Formula	Space group	System	Method	Remark	Spin density integrated over the atom's Voronoi cell [electrons]
ordered Hf₀.₅Zr₀.₅O₂	Pc, #7	Ga–La defect pair (Ga_Hf–La_Zr), polar orthorhombic phase, Hf and Zr in alternate (001) planes, charge -1, spin 1/2, about C1 symmetry, nucleus: La with 8 O at 2.32 to 2.78 Å, part of the defect, 4.43 Å from the atom with the most spin	PBEsol on HSE06 geometries	this charge is never the stable one	0.019